Simulation summary

amorphous Si3N4 with 4.3×10¹⁴ cm⁻² NH2 and 4.3×10¹⁴ cm⁻² NH, tetrakis(dimethylamido)hafnium adsorbed on a full inhibitor layer of methanesulfonic acid (bound by MeSO3H + NH2* → CH3SO3* + NH3; 3.4 per nm²), 10 Pa gas pressure, 1.16 nm² cell / transition-state theory on rev-vdW-DF2//r²SCAN+rVV10 (remark: not checked against measurements; one patch of a glass that a learned potential made; the slab has a lower form; with estimated vibrations) / log10(equilibrium coverage) of the molecularly adsorbed species at 250 °C, as a fraction of sites and with reactions neglected: -13.3